First-principles data

HSE06 ΔSCF on r2SCAN geometries run on amorphous In-Ga-Zn oxide (In:Ga:Zn = 1:3:6), Zn atom (with a share of the trapped electrons; neighbours O at 2.02, 2.05 and 2.07 Å; nearest metal Zn at 2.51 Å; 5.13 Å from the defect) at interstitial H (charge -1; as a hydroxyl; nearest metals Zn at 2.5 Å, Zn at 2.6 Å, Zn at 2.7 Å, Ga at 2.8 Å and Ga at 2.8 Å) (remark: not checked against measurements; a learned potential made the glass; metals trap two of the electrons, and in HSE06 such forms are almost never as stable as charge +1; without the cell's charged background, about 0.2 eV higher per unit of positive charge) finished: core-level Zn 2p binding-energy shift (relative to its element's mean in the defect-free film) = 0.13 eV
r2SCAN ΔSCF run on a-In–Ga–Zn–O with cation ratio In:Ga:Zn = 4:1:1, Zn atom (neighbours O at 1.91, 1.91 and 2.06 Å; H at 1.64 Å; nearest metal Ga at 3.01 Å; 1.64 Å from the defect) at an O vacancy holding one H (charge -1; as H on metal; the missing O was bonded to 3 In and 1 Zn; nearest metals Ga at 1.7 Å, In at 1.7 Å, In at 2.5 Å, In at 2.9 Å and Zn at 3.2 Å) (remark: not checked against measurements; a learned potential made the glass; metals trap two of the electrons, and in HSE06 such forms are almost never as stable as charge +1; without the cell's charged background, about 0.2 eV higher per unit of positive charge) finished: core-level Zn 2p binding-energy shift (relative to its element's mean in the defect-free film) = -0.33 eV
r2SCAN ΔSCF run on amorphous InGaZnO4 of low density (5.53 g/cm³), Zn atom (with a share of the trapped electrons; neighbours O at 1.96 and 2.01 Å; nearest metal Ga at 2.51 Å; 1.53 Å from the defect) at an O vacancy (charge 0; the missing O was bonded to 1 In, 2 Ga and 1 Zn; nearest metals Zn at 1.5 Å, Ga at 1.7 Å, Ga at 2.3 Å, In at 2.4 Å and Ga at 3.7 Å) (remark: not checked against measurements; a learned potential made the glass) finished: core-level Zn 2p binding-energy shift (relative to its element's mean in the defect-free film) = 0.21 eV
LAK ΔSCF on r2SCAN geometries run on a-In–Ga–Zn–O with cation ratio In:Ga:Zn = 5:1:6, Zn atom (neighbours O at 1.90, 1.91 and 1.95 Å; H at 1.69 Å; nearest metal Zn at 2.96 Å; 1.69 Å from the defect) at an O vacancy holding one H (charge +1; as H on metal; the missing O was bonded to 2 In and 2 Zn; nearest metals Zn at 1.9 Å, In at 2.0 Å, In at 2.2 Å, Zn at 2.4 Å and Zn at 3.0 Å) (remark: not checked against measurements; a learned potential made the glass; without the cell's charged background, about 0.2 eV higher per unit of positive charge) finished: core-level Zn 2p binding-energy shift (relative to its element's mean in the defect-free film) = 0.34 eV
LAK ΔSCF on r2SCAN geometries run on a-In–Ga–Zn–O with cation ratio In:Ga:Zn = 2:1:1, Zn atom (neighbours O at 1.94, 2.00 and 2.09 Å; H at 1.54 Å; nearest metal Ga at 3.03 Å; 1.54 Å from the defect) at interstitial H (charge -1; as H on metal; nearest metals Zn at 1.5 Å, Ga at 2.1 Å, In at 2.6 Å, In at 3.2 Å and Ga at 3.5 Å) (remark: not checked against measurements; a learned potential made the glass; usually not the lowest form at this charge; without the cell's charged background, about 0.2 eV higher per unit of positive charge) finished: core-level Zn 2p binding-energy shift (relative to its element's mean in the defect-free film) = 0.08 eV
r2SCAN ΔSCF on HSE06 geometries run on amorphous HfO2 film on amorphous In3GaZn2O8, Zn atom (bonded to 4 O at 2.04 to 2.13 Å; 1.9 Å from the defect's centre; 1.6 Å into the amorphous In3GaZn2O8 from the interface) at an O vacancy (charge 0; 1.6 Å into the amorphous In3GaZn2O8 from the interface) in a stack (remark: atoms' shifts narrowly missed their lab check; one small model of the interface) finished: core-level Zn 2p binding-energy shift (relative to the mean line inside the amorphous In3GaZn2O8 without the defect) = -0.04 eV
LAK ΔSCF on r2SCAN geometries run on amorphous In-Zn oxide (In:Zn = 1:5), Zn atom (with a share of the trapped electrons; neighbours O at 1.89, 1.98 and 2.06 Å; nearest metal Zn at 2.46 Å; 2.44 Å from the defect) at interstitial H (charge -1; as a hydroxyl; nearest metals Zn at 2.4 Å, Zn at 2.5 Å, Zn at 2.5 Å, Zn at 2.5 Å and Zn at 2.6 Å) (remark: not checked against measurements; a learned potential made the glass; it may ionize in a larger cell; metals trap two of the electrons, and in HSE06 such forms are almost never as stable as charge +1; without the cell's charged background, about 0.2 eV higher per unit of positive charge) finished: core-level Zn 2p binding-energy shift (relative to its element's mean in the defect-free film) = -0.20 eV
HSE06 ΔSCF on r2SCAN geometries run on amorphous In-Ga-Zn oxide (In:Ga:Zn = 4:2:3), Zn atom (with a share of the trapped electrons; neighbours O at 1.94, 2.07 and 2.08 Å; nearest metal In at 2.78 Å; 2.22 Å from the defect) at an O vacancy holding one H (charge -1; as H on metal; the missing O was bonded to 2 In and 2 Zn; nearest metals In at 2.1 Å, Zn at 2.2 Å, Zn at 2.3 Å, In at 2.4 Å and In at 2.8 Å) (remark: not checked against measurements; a learned potential made the glass; it may ionize in a larger cell; metals trap two of the electrons, and in HSE06 such forms are almost never as stable as charge +1; without the cell's charged background, about 0.2 eV higher per unit of positive charge) finished: core-level Zn 2p binding-energy shift (relative to its element's mean in the defect-free film) = -0.43 eV
LAK ΔSCF on r2SCAN geometries run on amorphous In-Ga-Zn oxide (In:Ga:Zn = 1:1:4), nearest metal to an H on metal at an O vacancy holding two H (charge 0) (remark: not checked against measurements; a learned potential made the glass; some sites include a lasting rearrangement of the glass) finished: core-level Zn 2p binding-energy shift (relative to its element's mean in the defect-free film, mean over 5 sites where that is Zn) = 0.18 eV, core-level Zn 2p binding-energy shift (relative to its element's mean in the defect-free film, lowest of 5 sites where that is Zn) = -0.22 eV, core-level Zn 2p binding-energy shift (relative to its element's mean in the defect-free film, highest of 5 sites where that is Zn) = 0.46 eV, scatter (1σ) of the core-level Zn 2p binding-energy shift (over 5 sites where that is Zn) = 0.29 eV
HSE06 ΔSCF on r2SCAN geometries run on a-In–Ga–Zn–O with cation ratio In:Ga:Zn = 1:1:2, Zn atom (neighbours O at 1.93, 2.00 and 2.03 Å; H at 1.66 Å; nearest metal Zn at 2.57 Å; 1.66 Å from the defect) at interstitial H (charge -1; as H on metal; nearest metals Zn at 1.7 Å, Zn at 1.8 Å, Ga at 2.2 Å, Zn at 2.9 Å and Zn at 3.1 Å) (remark: not checked against measurements; a learned potential made the glass; usually not the lowest form at this charge; includes a lasting rearrangement of the glass; without the cell's charged background, about 0.2 eV higher per unit of positive charge) finished: core-level Zn 2p binding-energy shift (relative to its element's mean in the defect-free film) = 0.24 eV
HSE06 ΔSCF on r2SCAN geometries run on amorphous In-Zn mixed oxide with a molar In-to-Zn ratio of 1:3, Zn atom (neighbours O at 1.89, 1.92, 2.05 and 2.32 Å; nearest metal Zn at 2.83 Å; 2.7 Å from the defect) at an O vacancy (charge +2; the missing O was bonded to 1 In and 3 Zn; nearest metals Zn at 1.9 Å, In at 2.6 Å, Zn at 2.7 Å, Zn at 2.7 Å and Zn at 3.1 Å) (remark: not checked against measurements; a learned potential made the glass; without the cell's charged background, about 0.2 eV higher per unit of positive charge) finished: core-level Zn 2p binding-energy shift (relative to its element's mean in the defect-free film) = 0.03 eV
PBEsol ΔSCF on HSE06 geometries run on amorphous Al2O3 on amorphous InGaZn4O7, Zn atom (bonded to 4 O at 1.89 to 2.07 Å and 1 Zn at 2.70 Å; 3.2 Å from the defect's centre; 4.4 Å into the amorphous InGaZn4O7 from the interface) at C on O's site with added H (charge +3; 1.8 Å into the amorphous InGaZn4O7 from the interface) in a stack (remark: atoms' shifts narrowly missed their lab check; one small model of the interface; includes a wider rearrangement of the stack; a lower structure may be missing) finished: core-level Zn 2p binding-energy shift (relative to the same atom without the defect) = 1.00 eV, initial-state part of the Zn 2p shift (relative to the same atom without the defect) = 1.15 eV, final-state (screening) part of the Zn 2p shift (relative to the same atom without the defect) = -0.15 eV
r2SCAN ΔSCF on HSE06 geometries run on amorphous Al2O3 film on amorphous InGaZnO4, Zn atom (bonded to 5 O at 2.03 to 2.30 Å; 7.1 Å into the amorphous InGaZnO4 from the interface) in a stack (remark: atoms' shifts narrowly missed their lab check; one small model of the interface) finished: core-level Zn 2p binding-energy shift (relative to the mean line inside the amorphous InGaZnO4) = 0.33 eV
HSE06 ΔSCF on r2SCAN geometries run on a-In–Ga–Zn–O with cation ratio In:Ga:Zn = 5:1:3, Zn atom (with a share of the trapped electrons; neighbours O at 1.95, 2.10 and 2.28 Å; nearest metal In at 2.68 Å; 2.45 Å from the defect) at interstitial H (charge -1; as a hydroxyl; nearest metals Zn at 2.4 Å, Zn at 2.4 Å, In at 2.7 Å, In at 2.7 Å and Ga at 2.7 Å) (remark: not checked against measurements; a learned potential made the glass; it may ionize in a larger cell; metals trap two of the electrons, and in HSE06 such forms are almost never as stable as charge +1; without the cell's charged background, about 0.2 eV higher per unit of positive charge) finished: core-level Zn 2p binding-energy shift (relative to its element's mean in the defect-free film) = 0.05 eV
r2SCAN ΔSCF run on wurtzite ZnO in P63mc, Au on Zn's site, charge -1, atom: Zn with 4 O at 1.90 to 2.02 Å, 3.9 Å from the defect (remark: such values missed their lab check, which had only other elements) finished: core-level Zn 2p binding-energy shift (relative to the perfect crystal) = -0.62 eV, initial-state part of the Zn 2p shift (relative to the perfect crystal) = -0.59 eV, final-state (screening) part of the Zn 2p shift (relative to the perfect crystal) = -0.03 eV
r2SCAN ΔSCF run on amorphous In-Zn mixed oxide with a molar In-to-Zn ratio of 1:2, Zn atom (with a share of the trapped electrons; neighbours O at 1.99, 2.06 and 2.18 Å; nearest metal Zn at 2.65 Å; 3.79 Å from the defect) at interstitial H (charge -1; as a hydroxyl; nearest metals Zn at 2.4 Å, In at 2.4 Å, In at 2.8 Å, Zn at 3.0 Å and In at 3.0 Å) (remark: not checked against measurements; a learned potential made the glass; it may ionize in a larger cell; metals trap two of the electrons, and in HSE06 such forms are almost never as stable as charge +1; without the cell's charged background, about 0.2 eV higher per unit of positive charge) finished: core-level Zn 2p binding-energy shift (relative to its element's mean in the defect-free film) = 0.52 eV
HSE06 ΔSCF on r2SCAN geometries run on a-In–Ga–Zn–O with cation ratio In:Ga:Zn = 2:2:1, Zn atom (neighbours O at 1.95, 1.98, 2.02 and 2.10 Å; nearest metal Ga at 2.97 Å; 3.84 Å from the defect) at interstitial H (charge +1; as a hydroxyl; nearest metals Ga at 2.4 Å, In at 2.5 Å, Ga at 2.5 Å, Zn at 2.6 Å and Ga at 2.9 Å) (remark: not checked against measurements; a learned potential made the glass; without the cell's charged background, about 0.2 eV higher per unit of positive charge) finished: core-level Zn 2p binding-energy shift (relative to its element's mean in the defect-free film) = 0.72 eV
LAK ΔSCF on r2SCAN geometries run on amorphous In-Zn oxide (In:Zn = 1:1), Zn atom (neighbours O at 2.04, 2.06, 2.17 and 2.21 Å; H at 1.65 Å; nearest metal Zn at 2.96 Å; 1.65 Å from the defect) at interstitial H (charge -1; as H on metal; nearest metals Zn at 1.7 Å, Zn at 1.8 Å, In at 2.8 Å, Zn at 2.9 Å and Zn at 3.1 Å) (remark: not checked against measurements; a learned potential made the glass; usually not the lowest form at this charge; without the cell's charged background, about 0.2 eV higher per unit of positive charge) finished: core-level Zn 2p binding-energy shift (relative to its element's mean in the defect-free film) = -0.10 eV